According to HSE06, titanium-site cobalt in rutile titanium(IV) oxide (total magnetization (μB): 4 for q = -1, 3 for q = -2) (remark: the spin is unsure; depends on the cell's size; such values missed their lab check) has a 0 K emission peak width (FWHM) for capture of a CBM electron by the -1 charge state of 0.48 eV. At the LAK on r2SCAN geometries level, an O atom (bonded to 1 Ga and 2 Zn; 3.35 Å from the defect) at interstitial H (charge -1; as H on metal; nearest metals Zn at 1.6 Å, Zn at 2.0 Å, Zn at 3.2 Å, Ga at 3.2 Å and Zn at 3.5 Å) in amorphous Ga-Zn-O with Ga:Zn = 1:1 (remark: such values missed their lab check; a learned potential made the glass; usually not the lowest form at this charge; the sign means little, as η is near 1) shows an oxygen-17 quadrupolar coupling C_Q of -2.70 MHz. At the PBEsol on r2SCAN geometries level, Ti substituted at the Ru position in non-crystalline Ru50Zr50 (averaged over the different sites) (remark: the same calculation in r2SCAN missed its lab check; a learned potential made the glass; some hops differ from the host atom's; sites were chosen for an easy hop of the host's atom) shows a ΔQ relative to Ru self-diffusion (ΔEm − Eb, vacancy mechanism, Eb > 0 for attraction) of 0.68 eV. At the harmonic transition-state theory on r2SCAN+rVV10//rev-vdW-DF2 level, SiH3Cl* → SiH3* + Cl* on the Si-terminated tetragonal MoSi2(112) surface with 9.7 CO/nm² preadsorbed (surface cell area 1.24 nm²) (remark: the same calculation in rev-vdW-DF2 missed its lab check on clean surfaces' barriers; the layer has a lower arrangement that the search missed; the surface itself rearranges; counts from the reactant's rearranged layer; the top may be too high, as its layer is in a higher form than the reactant's; may include a further rebuilding of the surface; only an estimate, as no saddle converged) shows a log10 of the reactive uptake coefficient at 300 °C, excluding site blocking by the layer of -19.0. According to HSE06 (relaxed in HSE06), Cl on O's site in amorphous In-Ga-Zn oxide (In:Ga:Zn = 2:1:1) (at an O site originally bonded to In at 2.02 Å, In at 2.06 Å, In at 2.12 Å) (remark: a learned potential made the glass; not checked against measurements; one site in one model) has a reaction energy ΔE for V_O (charge 0) + ½Cl2 → filled site (charge +1) with EF at the conduction band minimum (negative if favourable) of -0.74 eV and a reaction energy ΔE for V_O (charge +2) + ½Cl2 → filled site (charge +1) with EF at the conduction band minimum (negative if favourable) of -1.32 eV. According to LAK on r2SCAN geometries, an O atom (bonded to 4 Zn; 2.98 Å from the defect) at an O vacancy holding one H (charge +1; as H on metal; the missing O was bonded to 4 Zn; nearest metals Zn at 1.8 Å, Zn at 1.9 Å, Zn at 2.6 Å, Zn at 2.7 Å and Zn at 3.1 Å) in amorphous Ga-Zn-O with Ga:Zn = 1:5 (remark: such values missed their lab check; a learned potential made the glass) has an oxygen-17 quadrupolar coupling C_Q of -1.61 MHz. According to r2SCAN, an In atom (with a share of the trapped electrons; neighbours O at 2.22, 2.24, 2.25 and 2.31 Å; nearest metal Ga at 2.75 Å; 1.69 Å from the defect) at an O vacancy holding one H (charge -1; as H on metal; the missing O was bonded to 1 In and 2 Ga; nearest metals Ga at 1.6 Å, In at 1.7 Å, Ga at 2.1 Å, Ga at 3.2 Å and Ga at 3.8 Å) in amorphous In-Ga-O with In:Ga = 1:2 (remark: such values missed their lab check, which had only other elements; a learned potential made the glass; metals trap two of the electrons, and in HSE06 such forms are almost never as stable as charge +1) has a ¹¹⁵In quadrupolar coupling constant C_Q of -196 MHz and an electric-field-gradient (EFG) asymmetry η of 0.88. According to r2SCAN+rVV10, the band of the rock of CH3 bonded to N (the highest in wavenumber of 3 such; one mode per cell) at the reacting site before the step SiMe3* → SiMe2* + Me* (earlier: SiMe3(NMe2) dissociates at its bond to NMe2) on bare Ru(0001) surface (cell area 1.0 nm²) (remark: such values missed their lab check in r2SCAN+rVV10) has a wave number (harmonic) of 1206 1/cm and a ν̃_harm with H replaced by ²H of 1058 1/cm.